r²SCAN+rVV10 gives the etch step (*GeH)(*Si)2Si(OH) + HF(g) + H2O(g) → (*GeH)(*Si)SiF(OH) + *SiH + H2O(g) (HF breaking the Si-Si back bond, with H2O as the proton's relay) on dimer-reconstructed (100) face of Si$_{0.5}$Ge$_{0.5}$ with OH bound to each dimer's silicon atom and H to its germanium partner, alternating sides along the row (at the Si that starts bonded to O at 1.66, Si at 2.35, Si at 2.36 and Ge at 2.47 Å, whose 2.35 Å bond breaks, 1.22 nm² cell) (remark: not checked against measurements; a better way to the gas may need less; one random arrangement of the alloy; other bonds change too) a desorption energy E$_{des}$ of the volatile product of 0.48 eV.
r2SCAN meta-GGA gives an O atom (bonded to 3 In and 1 Ga at 1.86 to 2.29 Å) in a-InGaZnO (In:Ga:Zn = 1:2:1) (defect-free, quenched sample 8) (remark: such values missed their lab check; a learned potential made the glass) an oxygen-17 quadrupolar coupling C_Q of 1.71 MHz and a quadrupolar asymmetry of 0.14.
PBEsol ΔSCF on r²SCAN+rVV10 geometries gives a surface O atom (bonded to 3 Zr, and to Si of the adsorbate; 0.1 Å below the adsorbate-free surface's top heavy atom) beside intact adsorbed SiH2I2 on bare ($\bar{1}$11) surface of monoclinic ZrO$_2$ (coverage 0.75 per nm²) (remark: its lab check passed, but had no case like this; partly dissociated, with a bond stretched by over 18%; at best metastable, as a reacted form is lower) an O 1s core ionization energy (relative to the vacuum level of the surface with no adsorbate, calibrated using one experimental peak) of 536.58 eV and a binding energy offset of the oxygen 1s photoemission peak from the substrate's own peak of 1.24 eV.
r²SCAN on HSE06 geometries predicts that Ni$_\text{Sn}$ in cassiterite (SnO$_2$) (charge +1, spin 1/2, about C2v symmetry, nucleus: O with 1 Ni at 1.85 Å and 2 Sn at 2.11 Å, 3.78 Å from the atom with the most spin) (remark: in a test radical the isotropic part was over 25% off the all-electron value) has a ¹⁷O isotropic hyperfine coupling constant of 0.22 MHz and an A$_{dip}$(¹⁷O) (A∥ = A$_{iso}$ + 2A_dip) of 5.39 MHz.
RPBE//rev-vdW-DF2 gives atomic C adsorbed on Al/Cu-terminated η2-CuAl(001) (axes b < c < a) (remark: the same calculation in rev-vdW-DF2 missed its lab check) a formation energy relative to CH$_4$(g) and H$_2$(g) of 2.65 eV.
rev-vdW-DF2 gives the reaction Mo(NH3)Cp2* → MoCp2* + NH3* on Mo/N-terminated β-Mo2N(001) (remark: this method puts whole depositions too far uphill; an adsorbate's ring lies on the surface, and has nearly left its metal; the program warned about an electronic state) a reaction energy at infinite separation of the adsorbed species of -0.74 eV.
optB88-vdW//rev-vdW-DF2 predicts that the reaction Ni(tmeda)Cl* + Al(CH3)3Cl* → Ni(tmeda)(CH3)Cl* + Al(CH3)2Cl* on Al-terminated Ni2Al3(10-11) (tmeda: tetramethylethylenediamine) (remark: the same calculation in rev-vdW-DF2 missed its lab check) has a ΔE‡ from the separately adsorbed reactants of 1.07 eV.
HSE06-D3(BJ)//r²SCAN+rVV10 gives the etch step *Hf + *OH + HF(g) + NH3(g) → *Hf-F + H2O(g) + NH3(g) (HF turning OH into H2O, with NH3 as the proton's relay) on aminated (001) monoclinic HfO$_2$ covered by 3.8 bridging NH$_2$ and 3.8 bridging OH per square nanometre (1.06 nm² cell) (remark: not checked against measurements; other bonds change too; the barrier may be largely the molecule's release from another site; the path doesn't form the gaseous product; the surface is metastable, as it has a lower form) a reverse barrier height referenced to the adsorbed products of 0.65 eV.
LC-ωPBE-D3(BJ)/SMD//B3LYP-D4 predicts that aqueous-phase Si–O bond scission by H$_3$PO$_4$ + H$_3$O⁺ in the SiO$_2$ model cluster SiF$_3$-OSi(OH)$_3$ (3 further explicit waters, etchant at 1 mol/L, its parts already together, associative path) (remark: this method missed its lab check) has an activation free energy at 25 °C (largest rise from the reactants or any earlier minimum) of 58.4 kJ/mol and a log₁₀(k$_{TST}$/s⁻¹) per bond (25 °C, [preassociated etchant] = 1 M) of 2.6.
r2SCAN meta-GGA gives a Ga atom (bonded to 4 O; 3.68 Å from the defect) at an O vacancy holding one H (charge -1; as H on metal; the missing O was bonded to 2 In and 2 Ga; nearest metals In at 1.8 Å, Ga at 2.0 Å, In at 2.1 Å, Ga at 2.5 Å and Ga at 3.7 Å) in amorphous oxide of In and Ga in the atomic ratio 1:2 (remark: not checked against measurements; a learned potential made the glass; metals trap two of the electrons, and in HSE06 such forms are almost never as stable as charge +1; without the cell's charged background, about 0.2 eV higher per unit of positive charge; with the core hole its sign may differ) a Ga 1s BE shift (initial state only) vs. mean Ga BE of the defect-free film of 0.00 eV and an initial-state chemical shift of the Ga 1s XPS binding energy from the same atom's defect-free value of 0.02 eV.
r2SCAN meta-GGA predicts that Ga diffusing along the Σ11 (113)[1$\bar{1}$0] STGB of fcc Cu (remark: this method missed its lab check) has a migration energy of the substitutional gallium–copper vacancy complex along [1$\bar{1}$0] of 0.38 eV, a migration energy of the substitutional gallium–copper vacancy complex along [33$\bar{2}$] of 0.86 eV, an energy barrier for Ga interstitial or interstitialcy migration along [1$\bar{1}$0] of 0.62 eV and an energy barrier for Ga interstitial or interstitialcy migration along [33$\bar{2}$] of 0.84 eV.
rev-vdW-DF2 predicts that the band of the C-H stretch of CH bonded to two C and Ir (mixed with the antisymmetric C-H stretch of CH2 bonded to two C; 5 modes per cell) at the reacting site after the step O-H* + Ir(EtCp)(cod) → O-Ir(cod)* + EtCpH (cod = 1,5-cyclooctadiene) on OH-terminated α-cristobalite SiO$_2$(101) with 4.9 single Si-OH groups per nm² (1.6 nm² cell) (remark: the product may have lower forms) has an average interatomic distance in the bonds that stretch of 1.101 angstrom.
HSE06 hybrid DFT predicts that a near-interface Si vacancy in SiO$_2$/Si$_{0.75}$Ge$_{0.25}$(110) with the Si$_{0.75}$Ge$_{0.25}$ strained to match Si (0.8 Å into the Si0.75Ge0.25 from interface 2, at a site bonded to 1 O + 3 Si) (remark: one site in one model; includes a wider rearrangement of the stack; not converged with the cell's size; this method missed its lab check) has an effective electron correlation energy, U_eff, of the defect in charge state -1 of 0.59 eV.
harmonic transition-state theory on rev-vdW-DF2 predicts that the surface reaction HCHO(ads) → HCO(ads) + H(ads) on Rh(111) precovered with 1.9 ethylcyclopentadienyl groups per nm² (1.57 nm² cell) (remark: this method missed its lab check on clean surfaces' barriers) has a log10(k$_f$/s⁻¹) at 200 °C of 12.8, a log10(k$_f$/s⁻¹) at 300 °C of 12.8, a log10(k$_f$/s⁻¹) at 400 °C of 12.8 and a log10 of the reverse rate constant in s⁻¹ at 300 °C, per site at unit coverages of 6.1.
r²SCAN + transition-state theory gives interstitial H in amorphous In-Ge oxide (In:Ge = 5:1) (155-atom sample no. 5) (remark: a learned potential made the glass; not checked against measurements) a hydrogen/deuterium diffusion coefficient ratio, D$_H$/D$_D$, at 100 °C of 1.5, a hydrogen/deuterium diffusion coefficient ratio, D$_H$/D$_D$, at 200 °C of 1.5, a hydrogen/deuterium diffusion coefficient ratio, D$_H$/D$_D$, at 300 °C of 1.5 and a hydrogen/deuterium diffusion coefficient ratio, D$_H$/D$_D$, at 400 °C of 1.5.
r2SCAN meta-GGA predicts that C$_\text{N}$ in β-Si$_3$N$_4$ (P6$_3$/m, no. 176) (2c (on the threefold axis) N site, charge +1, C relaxed off the site) has an off-centre shift of carbon relative to the lattice site of 0.60 angstrom.